Simulation summary

Within RPBE, a single rhodium adatom at an A-type step, with its square microfacet, on Pt(111) (remark: the same calculation in r2SCAN+rVV10 missed its lab check on barriers; functionals disagree on its spin) is found to have a hopping barrier on the upper terrace of 0.192 eV, a hopping barrier along the step's foot of 0.778 eV, a barrier for descending the step by a hop, from its upper edge of 0.489 eV, a Ehrlich-Schwoebel barrier by a hop (descent saddle less terrace saddle) of 0.074 eV, a barrier for descending the step by exchange, from its upper edge of 0.203 eV and a Ehrlich-Schwoebel barrier by exchange (descent saddle less terrace saddle) of -0.213 eV.

In adatom at a close-packed Ir(100) step was studied in r2SCAN+rVV10 (remark: this method missed its lab check on barriers), where its hopping barrier on the upper terrace equals 0.611 eV, its hopping barrier along the step's foot equals 0.457 eV, its barrier for descending the step by a hop, from its upper edge equals 0.856 eV and its Ehrlich-Schwoebel barrier by a hop (descent saddle less terrace saddle) equals 0.307 eV.